Calculated properties

WMo₂ [P-3m1, #164], +0.5% biaxial strain in the (0001) plane
functional: r2SCAN
strain perpendicular to the (0001) plane: -0.420 %

InGaAlP₃ [P3m1, #156]
functional: PET-MAD-S 1.6 (machine-learned potential)
remark: without LO-TO splitting
highest optical phonon frequency at Γ: 456 cm^-1

ZrSi₇C₄Ge₄ [P3m1, #156]
functional: rev-vdW-DF2
volume per atom: 15.2 Å³ per atom

TaTe2, sheet
functional: PBE
average nearest-neighbour interatomic distance: 2.809 Å
geometric thickness (center to center of the outermost atoms): 3.650 Å
lattice parameter a: 3.699 Å
Te-site bond length averaged over the 3 nearest neighbours: 2.809 Å

IrNiCuAl₃ [Cmcm, #63]
functional: r2SCAN+rVV10
average DOS within approximately ±0.4 eV of the Fermi level: 0.378 states/eV per atom

RuIr [Pm-3m, #221]
functional: optB88-vdW
net magnetic moment μ: 0.41 μB/atom

TaMo₃S₈ [Imm2, #44], -0.5% uniaxial strain along [001]
functional: PBE+D3(BJ)
calculated band-gap energy: 0.00 eV

Bi3SbSe3Te3 [R3m], +3% shear strain between [11-20] and [1-100]
functional: GFN1-xTB (tight binding)
strain energy per atom: 1.744 meV atom⁻¹
shear stress τ: 0.666 GPa

LiNbO3-type manganese metastannate, -1.5% biaxial strain in the (0001) plane
functional: PBEsol
remark: doubtful
average DOS within approximately ±0.2 eV of the Fermi level: 0.098 states/eV per atom

Fe₂CoPd [P4/mmm, #123]
functional: PBEsol
average DOS within approximately ±0.2 eV of the Fermi level: 0.706 states/eV per atom
average band velocity magnitude at EF: 3.417 10⁵ m/s
spin polarization ratio near the Fermi energy: -58.44 %
maximum atom-resolved spin moment: 2.833 Bohr magnetons

La2Ru6InSi3 [Pmm2], -3% uniaxial strain along [001]
functional: PBEsol
lattice parameter a: 3.764 Å
lattice parameter b: 5.632 Å
unit cell dimension c: 9.725 Å
crystallographic density Dx: 8.727 g/cc
average nearest-neighbour interatomic distance: 2.569 Å
shortest La–X distance (X in the first shell): 3.079 Å

Pb₇S₅Te₂ [C2/m, #12], +1.5% uniaxial strain along [010]
functional: PBEsol
lattice parameter a: 14.11 Å
lattice parameter b: 4.353 Å
unit cell dimension c: 12.80 Å
crystallographic density Dx: 7.928 g/cc
average nearest-neighbour interatomic distance: 2.967 Å
shortest S–X distance (X in the first shell): 2.912 Å

2H delafossite copper aluminum oxide
functional: HSE06
calculated band-gap energy: 3.52 eV

Cd₇S₃Se₂Te₂ [Imm2, #44], +1% biaxial strain in the (010) plane
functional: PBE+D3(BJ)
hole effective mass (harmonic mean over directions): 0.405 m_0

PbSi₄C₅ [R3m, #160]
functional: PET-MAD-S 1.6 (machine-learned potential)
formation energy per atom: 0.20 eV atom⁻¹

K₄CuAgP₂ [C2/m, #12], +1.5% biaxial strain in the (100) plane
functional: PBEsol
volume per atom: 26.8 Å³ per atom

Li₂YTe₂F [Cmmm, #65]
functional: PBEsol
hole effective mass (harmonic mean over directions): 0.452 m_0

ScGaAl2N4 [P4/mmm]
functional: r2SCAN
volume per atom: 9.5 Å³ per atom

KYAg₁₀ [P6/mmm, #191], -0.8% uniaxial strain along [1-100]
functional: PBEsol
calculated band-gap energy: 0.00 eV

PbCdSSe [P6₃mc, #186], -2.25% uniaxial strain along [0001]
functional: PBE
strain energy per atom: 2.953 meV atom⁻¹
axial stress under uniaxial loading (tensile positive): -1.363 GPa

RuBiO3 [R-3]
functional: r2SCAN+rVV10
maximum atom-resolved spin moment: 0.680 Bohr magnetons

ordered Rb₀.₅Na₀.₅HO [Pm, #6], -3% uniaxial strain along [001]
functional: PBE
calculated band-gap energy: 2.53 eV

SiIn [P6₃mc, #186]
functional: PBE+D3(BJ)
average DOS within approximately ±0.2 eV of the Fermi level: 0.447 states/eV per atom
average band velocity magnitude at EF: 8.148 10⁵ m/s

ordered MoS₀.₂₅Se₁.₂₅Te₀.₅ [P3m1, #156], +1.6% biaxial strain in the (0001) plane, other dimensions held
functional: GLLB-SC
calculated band-gap energy: 0.45 eV